Calculated properties

LiTi3S6 (P-3m1), neutral Li vacancy, 40-atom cell; GFN1-xTB (tight binding) (remark: doubtful: it relaxed to a cell whose proportions differ from the given one's by over 8%); DOS near E<sub>F</sub> (about ±0.4 eV): 0.755 states/eV per atom
TiTaAl2 (C2/m), Pb substituting for Al (next to 4 Al, 5 Ta and 3 Ti), 1 in 18; DFT (LDA); DOS near E<sub>F</sub> (about ±0.4 eV): 0.586 states/eV per atom
L10 CuPd; PW91 (remark: doubtful); DOS near E<sub>F</sub> (about ±0.4 eV): 0.625 states/eV per atom
VTaC<sub>2</sub> (R-3m), Hf<sub>Ta</sub> defect, 25% Hf substitution; DFT-r2SCAN; DOS near E<sub>F</sub> (about ±0.4 eV): 0.413 states/eV per atom
SrGa2 (P6/mmm), neutral Sr vacancy, 24-atom cell; BLYP; DOS near E<sub>F</sub> (about ±0.4 eV): 0.524 states/eV per atom
β-titanium tribromide, Hf<sub>Ti</sub> defect, sublattice concentration 1/6; PBE+D3(BJ); DOS near E<sub>F</sub> (about ±0.4 eV): 0.473 states/eV per atom; spin polarization ratio near the Fermi energy: 58.26 %; M<sub>tot</sub> per cell: 1.998 μB; largest local magnetic moment (spin contribution): 0.696 μB
ScHfCu<sub>2</sub> (P4/mmm); LAK; DOS near E<sub>F</sub> (about ±0.4 eV): 0.816 states/eV per atom
NbMoN<sub>2</sub> (P-6m2), W<sub>Mo</sub> defect, sublattice concentration 1/9; DFT-PBEsol; DOS near E<sub>F</sub> (about ±0.4 eV): 0.412 states/eV per atom
NbW<sub>2</sub>GeSi<sub>5</sub> (Cm); DFT-PBEsol; DOS near E<sub>F</sub> (about ±0.4 eV): 0.238 states/eV per atom
TaSi2C3 (P3m1), neutral Ta-on-Si antisite (site 4 of 4), 48-atom cell; DFT-r2SCAN; DOS near E<sub>F</sub> (about ±0.4 eV): 0.172 states/eV per atom
TaWS<sub>4</sub> (Cm); r²SCAN+rVV10; DOS near E<sub>F</sub> (about ±0.4 eV): 0.370 states/eV per atom
GeSi<sub>4</sub>C (P3m1), neutral V<sub>Si</sub> defect (site 4 of 4), 24-atom simulation cell; DFT-r2SCAN (remark: doubtful); DOS near E<sub>F</sub> (about ±0.4 eV): 0.201 states/eV per atom
BaPd2As2 (P4/mmm); rev-vdW-DF2; DOS near E<sub>F</sub> (about ±0.4 eV): 0.558 states/eV per atom
Na9Cd2Ag16 (P-62m), far pair; DFT (LDA); DOS near E<sub>F</sub> (about ±0.4 eV): 0.270 states/eV per atom
Ta<sub>2</sub>W<sub>3</sub>Ge<sub>5</sub>Si<sub>5</sub> (Cm), neutral V<sub>Si</sub> defect (next to 3 Ge, 2 Si, 1 Ta and 4 W), 45-atom simulation cell; DFT-PBE; DOS near E<sub>F</sub> (about ±0.4 eV): 0.273 states/eV per atom
Ag3Sb (Pmmn), Pb substituting for Ag (site 1 of 2), 8.33% Pb; DFT-PBEsol; DOS near E<sub>F</sub> (about ±0.4 eV): 0.303 states/eV per atom
Ta<sub>2</sub>V<sub>3</sub>Mn (R-3m), neutral Mn<sub>Ta</sub> defect, 24-atom simulation cell; DFT-r2SCAN; DOS near E<sub>F</sub> (about ±0.4 eV): 0.619 states/eV per atom; spin polarization ratio near the Fermi energy: 23.48 %; M<sub>tot</sub> per cell: 3.301 μB; largest local magnetic moment (spin contribution): 3.456 μB
η2-AlCu, neutral V<sub>Al</sub> defect (next to 6 Al and 6 Cu), 30-atom simulation cell; DFT-r2SCAN; DOS near E<sub>F</sub> (about ±0.4 eV): 0.226 states/eV per atom
TiMoC (P3m1), neutral Ti<sub>Mo</sub> defect, 27-atom simulation cell; DFT-PBE; DOS near E<sub>F</sub> (about ±0.4 eV): 0.635 states/eV per atom
WTaSeTe<sub>3</sub> (Pm); DFT-r2SCAN; DOS near E<sub>F</sub> (about ±0.4 eV): 0.386 states/eV per atom
CuGaS2 (Cm), Mg substituting for Cu, under -1% of biaxial strain in the (10-10) plane, 11.1% Mg; DFT-PBE; DOS near E<sub>F</sub> (about ±0.4 eV): 0.179 states/eV per atom
V<sub>2</sub>AlO<sub>4</sub> (I4<sub>1</sub>/amd), neutral Al<sub>V</sub> defect, 28-atom simulation cell; DFT-PBE (remark: doubtful); DOS near E<sub>F</sub> (about ±0.4 eV): 0.302 states/eV per atom; spin polarization ratio near the Fermi energy: -4.95 %
Ta3Zr2NbSn2 (Pm); DFT-PBEsol; DOS near E<sub>F</sub> (about ±0.4 eV): 1.173 states/eV per atom; ΔH<sub>mix</sub> relative to Ta<sub>3</sub>Nb<sub>3</sub>Sn<sub>2</sub> (Pmm2) and Ta<sub>3</sub>Zr<sub>3</sub>Sn<sub>2</sub> (Pmm2): 14.44 meV per atom
Ta<sub>2</sub>NbCN<sub>2</sub> (P3m1); DFT-PBEsol; DOS near E<sub>F</sub> (about ±0.4 eV): 0.385 states/eV per atom
Nb<sub>5</sub>Se<sub>4</sub> (I4/m), neutral Nb<sub>i</sub> defect, 27-atom simulation cell; DFT-PBEsol; DOS near E<sub>F</sub> (about ±0.4 eV): 0.574 states/eV per atom
tungsten mononitride (P6<sub>3</sub>mc); DFT-PBE; DOS near E<sub>F</sub> (about ±0.4 eV): 0.657 states/eV per atom
SnSi5GeC5 (Pm); DFT-PBE; DOS near E<sub>F</sub> (about ±0.4 eV): 0.079 states/eV per atom
TaMoSTe3 (P3m1), Bi substituting for Te (site 3 of 3), 16.7% Bi; DFT-r2SCAN (remark: doubtful: the average over energy may be far from the value at the Fermi level itself, and can even change the other way); DOS near E<sub>F</sub> (about ±0.4 eV): 0.585 states/eV per atom
AgAl (P-6m2); DFT-r2SCAN; DOS near E<sub>F</sub> (about ±0.4 eV): 0.242 states/eV per atom
In2SbBi (P4mm); PBE+D3(BJ); DOS near E<sub>F</sub> (about ±0.4 eV): 0.346 states/eV per atom
W<sub>2</sub>MoSi<sub>6</sub> (Fmmm), neutral V<sub>Si</sub> defect (next to 1 Mo, 5 Si and 4 W), 27-atom simulation cell; DFT-PBEsol; DOS near E<sub>F</sub> (about ±0.4 eV): 0.349 states/eV per atom
CrMoN<sub>2</sub> (Pmm2), neutral Cr<sub>Mo</sub> defect, 32-atom simulation cell; DFT-PBEsol; DOS near E<sub>F</sub> (about ±0.4 eV): 0.658 states/eV per atom; M<sub>tot</sub> per cell: 0.005 μB; largest local magnetic moment (spin contribution): 0.003 μB